{"compound": "HfZrRuCo", "space_group": "F-43m", "system": "(110) surface, 9.0 Å film", "method": "r2SCAN meta-GGA", "surface energy [J m⁻²]": 2.13}
{"compound": "CoNb5(010)", "space_group": "Cmmm, orthorhombic", "system": "13.3 Å film", "method": "DFT-LDA", "remark": "doubtful: it includes the strain energy of another functional's geometry", "surface energy [J m⁻²]": 2.77}
{"compound": "InNY2(110)", "space_group": "Cmcm, orthorhombic", "system": "10.3 Å film", "method": "r2SCAN+SOC", "remark": "doubtful: it includes the strain energy of another functional's geometry", "surface energy [J m⁻²]": 1.31}
{"compound": "Rb2SnTe4Zn2(010)", "space_group": "C2/m, monoclinic", "system": "8.9 Å film", "method": "vdW-DF3-opt1", "remark": "doubtful: it includes the strain energy of another functional's geometry", "surface energy [J m⁻²]": 0.36}
{"compound": "Ge3RuSr(11-20)", "space_group": "P6_3/mmc, hexagonal", "system": "9.2 Å film", "method": "MACE-MPA-0 (machine-learned potential)", "surface energy [J m⁻²]": 0.79}
{"compound": "SrZnGa2", "space_group": "Cmcm", "system": "(001) surface, 6.7 Å film", "method": "GGA-PBEsol", "surface energy [J m⁻²]": 0.65}
{"compound": "Bi3La7N2(100)", "space_group": "Cmmm, orthorhombic", "system": "7.7 Å film", "method": "HSE06 hybrid DFT", "remark": "doubtful: it includes the strain energy of another functional's geometry", "surface energy [J m⁻²]": 0.67}
{"compound": "TiV3(001)", "space_group": "Cmcm, orthorhombic", "system": "10.5 Å film", "method": "PET-OMat-S (machine-learned potential)", "surface energy [J m⁻²]": 1.97}